- MgTi2Nb (110) surface (P4/mmm), 4.7 Å thick film: r²SCAN surface formation energy 1.7 J/m2
- Hf3Au5 (110) surface (P4/mmm), 12.4 Å thick film: GGA-PBEsol surface formation energy 1.5 J/m2
- NbMo2 (001) surface (I4/mmm), 19.1 Å thick film: r²SCAN+SOC surface formation energy 4.0 J/m2
- SrCu2SiS4 (I-42m), (100) surface, 15.3 Å film: r²SCAN surface formation energy 0.4 J/m2
- MgCu2In2S5 (010) surface (Cm), 5.9 Å thick film: r²SCAN surface formation energy 0.7 J/m2
- La8Ag2Al (010) surface (C2/m), 7.7 Å thick film: BLYP (remark: doubtful: it includes the strain energy of another functional's geometry) surface formation energy 0.7 J/m2
- Y7Pt2Se2 (010) surface (Imm2), 7.5 Å thick film: r²SCAN+SOC (remark: doubtful: it includes the strain energy of another functional's geometry) surface formation energy 1.5 J/m2
- Rb2CdF2Cl2 (I4/mmm), (100) surface, 6.9 Å film: HSE surface formation energy 0.3 J/m2
- InGa3Al2N6 (10-10) surface (P31m), 14.5 Å thick film: HSE surface formation energy 2.1 J/m2
- KN3 (R-3m), (11-20) surface, 4.1 Å film: r²SCAN+rVV10 (remark: doubtful: it includes the strain energy of another functional's geometry) surface formation energy 0.2 J/m2
- Mg2Hf2Ti (110) surface (I4/mmm), 4.2 Å thick film: LDA (remark: doubtful: it includes the strain energy of another functional's geometry) surface formation energy 1.6 J/m2
- Bi2Se3 (R-3c), (0001) surface, 6.5 Å film: HSE surface formation energy 0.3 J/m2
- KLiS (11-20) surface (P63/mmc), 10.4 Å thick film: BEEF-vdW surface formation energy 0.5 J/m2
- Ba2SrCa (11-20) surface (R3m), 6.2 Å thick film: r²SCAN (remark: doubtful: the cells may differ in a second way, such as a distortion that only some of them made, so their differences needn't come from the stated change) surface formation energy 0.4 J/m2
- Cs2SnZn2Te4 (010) surface (C2/m), 4.5 Å thick film: vdW-DF3-opt1 (remark: doubtful: it includes the strain energy of another functional's geometry) surface formation energy 0.3 J/m2
- Pd2Ni3GeSi3 (Amm2), (010) surface, 16.1 Å film: HSE (remark: doubtful: it includes the strain energy of another functional's geometry) surface formation energy 1.6 J/m2
- wurtzite-derived Mg2SbN3 (110) surface, 5.1 Å thick film: HSE surface formation energy 1.8 J/m2
- Hf4MoPd (110) surface (P4/mmm), 11.7 Å thick film: HSEsol (remark: doubtful: it includes the strain energy of another functional's geometry) surface formation energy 2.0 J/m2
- Ni3Cu7 (010) surface (C2/m), 3.5 Å thick film: MACE-MPA-0 (machine-learned potential) surface formation energy 1.6 J/m2
- IrPt8 (I4/mmm), (100) surface, 8.3 Å film: r²SCAN surface formation energy 2.1 J/m2
- CoPt2Cu2 (11-20) surface (R3m), 5.3 Å thick film: EAM (force field) surface formation energy 2.5 J/m2
- MnFeAl (101) surface (P4/nmm), 10.7 Å thick film: GGA-PBEsol surface formation energy 2.6 J/m2
- Fe3CoPt4 (110) surface (P4/mmm), 3.8 Å thick film: r²SCAN surface formation energy 2.2 J/m2
- SrCaInN (001) surface (Cmcm), 14.8 Å thick film: HSE (remark: doubtful: it includes the strain energy of another functional's geometry) surface formation energy 0.6 J/m2
- CaPd2Sn (100) surface (Pmmn), 11.4 Å thick film: r²SCAN-L (remark: doubtful: it includes the strain energy of another functional's geometry) surface formation energy 0.9 J/m2
- La4YSn3 (101) surface (I4/mcm), 5.6 Å thick film: GGA-PBEsol surface formation energy 0.9 J/m2
- NaBTiO4 (100) surface (I-4), 4.9 Å thick film: HSE surface formation energy 0.5 J/m2
- CdHg4ZnS6 (010) surface (Cm), 18.4 Å thick film: SCAN+rVV10 (remark: doubtful: it includes the strain energy of another functional's geometry) surface formation energy 0.3 J/m2
- InGaAs2 (11-20) surface (R-3m), 7.7 Å thick film: PET-MAD-S 1.6 (machine-learned potential) surface formation energy 0.4 J/m2
- Be2SnGeP4 (100) surface (I-4), 10.5 Å thick film: LDA (remark: doubtful: it includes the strain energy of another functional's geometry) surface formation energy 1.2 J/m2
- SnGe4S4Te (11-20) surface (R3m), 3.9 Å thick film: r²SCAN (remark: doubtful: it includes the strain energy of another functional's geometry) surface formation energy 0.1 J/m2
- Sc5CoNi4 (110) surface (P4/mmm), 8.8 Å thick film: GGA-PBEsol surface formation energy 1.5 J/m2